One Ar atom in vitreous HfSiO4 (most favorable site in one cell, center to nearest glass atom 3.01 Å before insertion, shortest contact after insertion 3.07 Å for Ar–O) was studied in PBE0-D3(BJ) on r2SCAN+rVV10 geometries (remark: not checked against measurements; a learned potential made the glass), where its E_sol (vs. free gas, < 0 if bound) equals -0.19 eV. Within LC-ωPBE-D3(BJ)/SMD//B3LYP-D4, aqueous Si-N bond scission in Si(NH2)(OH)2-NH2 (a cluster representing silicon nitride) by HF in the presence of H3O⁺ (3 more waters included explicitly, 1 mol dm⁻³ etchant with its components already associated, proceeds associatively) (remark: this method missed its lab check; ωB97M-V's Si-N barriers are far below those from measured etch rates) is found to have a Gibbs free energy barrier at 25 °C (largest rise from the reactants or any preceding minimum) of 53.2 kJ mol⁻¹ and a log₁₀(k_TST/s⁻¹) per bond (25 °C, [preassociated etchant] = 1 M) of 3.5. the reaction MoCl(CO)4⁺(g) → MoCl(CO)3(g) + CO⁺(g) was studied in ωB97M-V//ωB97X-D3(BJ) (remark: not checked against measurements; a ground state's spin is unsure), where its dissociation energy at 0 K equals 7.23 eV. NO on amorphous InGaZnO4 with 6.9 OH/nm² (adsorbed without dissociation, 0.86/nm²) was studied in r2SCAN+rVV10 (remark: one small patch, and a learned potential made the glass; the surface is metastable, as it has a lower form), where its shortest nonbonded N···Ga distance between adsorbate N and surface Ga equals 2.79 angstrom and its maximum adsorption-induced N–O bond length change equals 0.007 angstrom. the reaction MoO(OH)* → MoO2* + H* on Mo(110) was studied in RPBE//rev-vdW-DF2, where its transition-state energy relative to the adsorbed reactant equals 0.67 eV. Within r2SCAN+rVV10 with PBEsol's Born charges and ε∞, Hf-doped Sr2TiO4 (Ruddlesden-Popper phase, 2 Ti replaced per 4 formula units) (lowest arrangement found, stress-free, space group P21/c, the ideal Ruddlesden-Popper cell's axes a ≤ b, single domain at 0 K and fixed strain) (remark: this method missed its lab check) is found to have a mean static dielectric constant ε_0 of 31.2, a static dielectric constant ε_0 in the a direction of 37.9, a b-axis static dielectric constant of 37.9 and a static ε_r along c of 17.8. A Ga atom (bonded to 4 O at 1.83 to 1.89 Å) (the 2nd highest in coupling of 3 such) in amorphous In-Ga oxide (In:Ga = 1:5) (defect-free, quenched sample 1) was studied in r²SCAN (remark: such values missed their lab check; a learned potential made the glass), where its ⁷¹Ga quadrupole coupling constant (C_Q) equals 9.1 MHz and its asymmetry parameter η of the electric field gradient tensor equals 0.82. Cl adlayer on the mixed N/Ti-terminated TiN(100) surface (1.07 nm² of surface per periodic cell) was studied in rev-vdW-DF2 (remark: not checked against measurements), where its average formation energy per adsorbate at a coverage of 0.9 nm⁻², relative to gas-phase Cl2 equals -2.54 eV, its average formation energy per adsorbate at a coverage of 3.7 nm⁻², relative to gas-phase Cl2 equals -2.37 eV, its average formation energy per adsorbate at a coverage of 5.6 nm⁻², relative to gas-phase Cl2 equals -2.27 eV, its average formation energy per adsorbate at a coverage of 7.5 nm⁻², relative to gas-phase Cl2 equals -2.13 eV, its average formation energy per adsorbate at a coverage of 9.3 nm⁻², relative to gas-phase Cl2 equals -1.96 eV and its average formation energy per adsorbate at a coverage of 11.2 nm⁻², relative to gas-phase Cl2 equals -1.79 eV. Sc/F co-substituted polar orthorhombic ZrO2, Sc at 6.25% of the cation sublattice and F at 3.12% of the anion sublattice (fully relaxed, one Zr30Sc2O62F2 SQS, uniform shift-across (SA) switching path through Pbcm, O passing through the cation planes) was studied in r2SCAN+rVV10, where its V_TS per cation equals 33.11 Å^3 and its calculated energy band gap (at the transition state) equals 4.51 eV. the reaction MoOBr4* → MoBr4* + O* on Si-terminated tetragonal MoSi2(112) was studied in RPBE//rev-vdW-DF2 (remark: the surface itself rearranges; a lower path, on which other bonds change too, may exist; only an estimate, as no saddle converged), where its transition-state energy relative to the adsorbed reactant equals 0.63 eV. W(110) with Ti in a quarter of its top layer was studied in r2SCAN+rVV10 (remark: the added element's arrangement is assumed), where its work function Φ equals 4.87 eV. planar-constrained hexagonal h-GaN with 12.5% of the cations replaced by Ca and 12.5% by Zr (zero stress, one Ga36Ca6Zr6N48 special quasirandom structure (SQS)) was studied in r2SCAN+rVV10, where its cell volume per cation equals 24.17 Å^3 and its ratio of the c to the a lattice parameter equals 1.362. Within r²SCAN, an O atom (bonded to 3 Ga and 1 Zn at 1.90 to 2.02 Å) in amorphous In-Ga-Zn oxide (In:Ga:Zn = 2:2:1) (defect-free, quenched sample 3) (remark: such values missed their lab check; a learned potential made the glass) is found to have an electric quadrupole coupling constant C_Q of the O-17 nucleus of 2.18 MHz and an asymmetry parameter η of the electric field gradient tensor of 0.66. Within RPBE//r2SCAN+rVV10, the reaction Zr* + F* + Hacac(g) → Zr(acac)* + HF(g) at a top Zr atom (originally bonded to already come out onto the surface, 6.4 Å from its site, and has 6 F) on fluorinated m-ZrO2(-111) with 18.0 F/nm² (after surface restructuring, in a cell of 1.33 nm²) (remark: not checked against measurements; includes a rearrangement of the surface; the surface has many rebuilt forms, and lower ones may exist; the surface is metastable, as it has a lower form) is found to have a reaction energy of ligand uptake of 0.51 eV. A free-standing (0001) slab, 1.71 nm thick, of hexagonal Ru (P63/mmc) (8-layer slab at 300 K, current in the [1-100] direction) was studied in PBEsol on rescaled r2SCAN geometries (remark: not checked against measurements), where its ballistic conductance divided by width (G_b/W) equals 33.4 G₀/nm, its G_ballistic/A equals 1.53 ×10¹⁵ S/m², its ballistic conductance per area normalized to the bulk value equals 1.08 and its relative conductivity σ/σ_bulk (constant-τ approximation, same τ for both) equals 0.905. Within HSE06 on r2SCAN geometries, an O atom (bonded to 3 In and 1 Zn; 3.01 Å from the defect) at an O vacancy holding one H (charge -1; as H on metal; the missing O was bonded to 1 In, 1 Ga and 2 Zn; nearest metals In at 1.4 Å, In at 2.1 Å, In at 2.1 Å, Zn at 3.0 Å and Ga at 3.4 Å) in amorphous multicomponent oxide with In, Ga and Zn cations in a mole ratio of 4:2:3 (remark: such values missed their lab check; a learned potential made the glass; metals trap two of the electrons, and in HSE06 such forms are almost never as stable as charge +1) is found to have an electric quadrupole coupling constant C_Q of the O-17 nucleus of 2.09 MHz.